Calculated properties

## GeO$_2$ on (001)-oriented Ge, Ge atom (bonded to 3 O at 1.75 to 1.76 Å and 1 Ge at 2.47 Å; 1.4 Å from the defect's centre; 1.0 Å into the amorphous GeO2 from the interface) at an O vacancy (charge 0; 0.1 Å into the amorphous GeO2 from the interface) in a stack
HSE06 results
remark: one small model of the interface
germanium partial atomic charge (IAO scheme, ground state): 1.32 e